DFT results

* AgCN (R3m), -1% biaxial strain in the (11-20) plane: GW (G₀W₀@PBEsol) calculated Eg^dir 5.904 eV